DFT results

Compound, Space group, System, Functional, Remark, net magnetic moment μ [μB/atom]
Fe6NiPtN2 (iron nickel platinum nitride), "Fm-3m, #225", -, PBEsol, -, 1.57
Gd2AgZn intermetallic, "P4/mmm, #123", -, N12, -, 3.41
PdNi2 intermetallic, "P-3m1, #164", "(10-10) surface plane, 9.0 Å film", HSE06, -, 0.76
MnPd2Ga intermetallic, "I4/mmm, #139", "(100) surface plane, 4.0 Å film", PBEsol, -, 1.13
KCeSe4, P4/nbm, -, PBEsol+SOC, "doubtful: the run may have ended in a false, metastable or unconverged electronic or spin state", 0.16
MnGeTe3, "R-3, #148", "2D slab, 2 layers", HSE06, -, 0.80
PtNi3 intermetallic, "I4/mmm, #139", "(100) surface plane, 5.4 Å film", HSEsol, "doubtful: the cells may be in different spin or electronic states, so their differences needn't come from the stated change", 0.82
Dy2IrRu3Si4 (dysprosium iridium ruthenium silicide), "C222, #21", -, PBEsol, -, 0.95